First-principles data

DFT-r2SCAN run on KH2NiPO5 (Pmn21) finished: formation enthalpy = -1.83 eV per atom
DFT-r2SCAN run on tetragonal Na2CdSiS4 (I-42m) finished: formation enthalpy = -1.06 eV per atom
PET-OMat-S (machine-learned potential) run on SrIrCoB2 (I-4m2) finished: formation enthalpy = -0.43 eV per atom
vdW-DF2 run on monoclinic InVO4 (C2/m) (remark: doubtful: it includes the strain energy of another functional's geometry) finished: formation enthalpy = -2.28 eV per atom
DFT-HSE06 run on tetragonal TiAlPt10P2 (I4/mmm) (remark: doubtful: it includes the strain energy of another functional's geometry) finished: formation enthalpy = -0.82 eV per atom
DFT-r2SCAN run on rhombohedral ScInO (R-3m) finished: formation enthalpy = -2.23 eV per atom
MS-PBEl run on Hf3Zr2TiAg6 (Cmm2) finished: formation enthalpy = -0.15 eV per atom
DFT-PBEsol run on BaCa3W2O6F8 (P1) finished: formation enthalpy = -3.17 eV per atom
TM run on Sr2MgBi2 (Cmc21) (remark: doubtful: it includes the strain energy of another functional's geometry) finished: formation enthalpy = -0.79 eV per atom
DFT-r2SCAN run on orthorhombic Cu2ZnSiS3Se (Ama2) (remark: doubtful: it includes the strain energy of another functional's geometry) finished: formation enthalpy = -0.62 eV per atom
DFT-r2SCAN run on monoclinic La8AgGa2 (C2/m) finished: formation enthalpy = -0.30 eV per atom
DFT-r2SCAN run on YScMn2CSi2 (Cm) finished: formation enthalpy = -0.63 eV per atom
BEEF-vdW run on rhombohedral LaY2Fe9 (R-3m) (remark: doubtful: it includes the strain energy of another functional's geometry) finished: formation enthalpy = -0.03 eV per atom
DFT-PBEsol run on orthorhombic Y5Ge6 (Cmmm) finished: formation enthalpy = -0.87 eV per atom
DFT-r2SCAN run on ZrAgAl (Cmcm) finished: formation enthalpy = -0.31 eV per atom
PET-MAD-S 1.6 (machine-learned potential) run on monoclinic Ba3AgAu3In2 (Cm) finished: formation enthalpy = -0.66 eV per atom
DFT-r2SCAN run on tetragonal Zr4FeCu3 (P4/mmm) (remark: doubtful) finished: formation enthalpy = -0.11 eV per atom
DFT-HSE06 run on monoclinic Cs3La3Te5S (Cm) finished: formation enthalpy = -1.76 eV per atom
DFT-r2SCAN run on monoclinic BaIrSO (P21/m) finished: formation enthalpy = -1.47 eV per atom
DFT-PBEsol run on monoclinic CdIn4Sn4 (Cm) finished: formation enthalpy = 0.02 eV per atom
DFT-r2SCAN run on KNa2Sb (Fm-3m) finished: formation enthalpy = -0.59 eV per atom
MS-PBEl run on tetragonal U2Pt2In (P4/mbm) (remark: not the ground state; doubtful: it includes the strain energy of another functional's geometry) finished: formation enthalpy = -0.42 eV per atom
BEEF-vdW run on Sr2LaFe3O9 (P-3m1) finished: formation enthalpy = -2.20 eV per atom
DFT-r2SCAN run on hexagonal Sc2RuAl3 (P63/mmc) finished: formation enthalpy = -0.71 eV per atom